Calculated properties

Co3Mo3Ta2 in Amm2, no. 38
functional: optB88-vdW
average DOS within approximately ±0.2 eV of the Fermi level: 1.261 states/eV per atom